When Cu3Au8Al2 [Cmmm, no. 65] is calculated with r2SCAN, the interband ε2 (3 eV) is 6.6 and the interband ε2 (5 eV) is 4.0.
We ran r2SCAN on Y3Pd2Sn4 [C2/m] and found that its interband ε2 (3 eV) is 14 and its interband ε2 (5 eV) is 8.7.